Calculated properties

formula, system, functional, remark, "segregation energy at the most stable site, relative to the most stable site in bulk W (negative = bound) [eV]"
Si-containing Σ = 17 (530)[001] symmetrical tilt boundary in BCC W, segregant areal density 1.14 nm^-2, r²SCAN, this method missed its lab check, -1.32